Simulation summary

LaS2 in Pnma
functional: r2SCAN
strongest IR peak position: 187 cm⁻¹
maximum IR mode intensity: 398 km/mol
sum of IR intensities: 1306 km/mol
maximum polar-mode LO frequency ωLO: 447 cm⁻¹

Ba2YbBiO6 in R-3
functional: r2SCAN and PBEsol+U
strongest IR peak position: 550 cm⁻¹
maximum IR mode intensity: 2189 km/mol
sum of IR intensities: 8227 km/mol
maximum polar-mode LO frequency ωLO: 634 cm⁻¹

BiMnIn2S6 in P21/m
functional: r2SCAN+rVV10 and PBEsol+U
strongest IR peak position: 312 cm⁻¹
maximum IR mode intensity: 972 km/mol
sum of IR intensities: 5389 km/mol
maximum polar-mode LO frequency ωLO: 405 cm⁻¹

Ba3F16Mg4Sr in #8
functional: r2SCAN
strongest IR peak position: 274 cm⁻¹
maximum IR mode intensity: 1049 km/mol
sum of IR intensities: 5858 km/mol
maximum polar-mode LO frequency ωLO: 577 cm⁻¹

cupric molybdate-III in #2
functional: PBEsol+U
strongest IR peak position: 751 cm⁻¹
maximum IR mode intensity: 1597 km/mol
sum of IR intensities: 6737 km/mol
maximum polar-mode LO frequency ωLO: 924 cm⁻¹

CaMo2O7 in #4
functional: r2SCAN
strongest IR peak position: 770 cm⁻¹
maximum IR mode intensity: 1789 km/mol
sum of IR intensities: 6308 km/mol
maximum polar-mode LO frequency ωLO: 1009 cm⁻¹

BaF7GaZn in #14
functional: r2SCAN
strongest IR peak position: 501 cm⁻¹
maximum IR mode intensity: 212 km/mol
sum of IR intensities: 2279 km/mol
maximum polar-mode LO frequency ωLO: 571 cm⁻¹

CaSnS3 in R-3
functional: r2SCAN
strongest IR peak position: 250 cm⁻¹
maximum IR mode intensity: 1141 km/mol
sum of IR intensities: 2434 km/mol
maximum polar-mode LO frequency ωLO: 347 cm⁻¹

Ag2CoF7Ga weberite
functional: r2SCAN+U and HSE06
strongest IR peak position: 513 cm⁻¹
maximum IR mode intensity: 313 km/mol
sum of IR intensities: 2349 km/mol
maximum polar-mode LO frequency ωLO: 586 cm⁻¹

F6GaInMn in #149
functional: r2SCAN+U and HSE06
strongest IR peak position: 352 cm⁻¹
maximum IR mode intensity: 726 km/mol
sum of IR intensities: 2260 km/mol
maximum polar-mode LO frequency ωLO: 514 cm⁻¹

β-lead(II) orthovanadate
functional: r2SCAN
strongest IR peak position: 718 cm⁻¹
maximum IR mode intensity: 3093 km/mol
sum of IR intensities: 13093 km/mol
maximum polar-mode LO frequency ωLO: 916 cm⁻¹

AlMoO8W2 in #13
functional: r2SCAN+U and HSE06
strongest IR peak position: 317 cm⁻¹
maximum IR mode intensity: 2008 km/mol
sum of IR intensities: 14466 km/mol
maximum polar-mode LO frequency ωLO: 824 cm⁻¹

DyMoO6Sr2 in #14
functional: r2SCAN+U and HSE06
strongest IR peak position: 530 cm⁻¹
maximum IR mode intensity: 1579 km/mol
sum of IR intensities: 12138 km/mol
maximum polar-mode LO frequency ωLO: 730 cm⁻¹

Ag2F6Sr in #11
functional: r2SCAN and HSE06
strongest IR peak position: 401 cm⁻¹
maximum IR mode intensity: 412 km/mol
sum of IR intensities: 1901 km/mol
maximum polar-mode LO frequency ωLO: 481 cm⁻¹

orthorhombic GeS2 in Fdd2
functional: r2SCAN+rVV10 and r2SCAN
strongest IR peak position: 366 cm⁻¹
maximum IR mode intensity: 165 km/mol
sum of IR intensities: 786 km/mol
maximum polar-mode LO frequency ωLO: 442 cm⁻¹

AlBa3HO4 in #62
functional: r2SCAN
strongest IR peak position: 591 cm⁻¹
maximum IR mode intensity: 1152 km/mol
sum of IR intensities: 8071 km/mol
maximum polar-mode LO frequency ωLO: 837 cm⁻¹